Computed values

r2SCAN run on Ga5Zn3Ba4 (P-6m2) finished: 4p orbital population per Ga atom (occupied states) = 3.0, band center ε_4p − E_F of occupied Ga states = -1.63 eV
r2SCAN+rVV10 run on CrSm8Te13Cl (Cmc2_1) finished: 5d orbital population per Sm atom (occupied states) = 2.0, 3d orbital population per Cr atom (occupied states) = 4.8, band center ε_3d − E_F of occupied Cr states = -2.17 eV, 5s orbital population per Te atom (occupied states) = 1.7, band center ε_5s − E_F of occupied Te states = -11.03 eV, 5p orbital population per Te atom (occupied states) = 4.5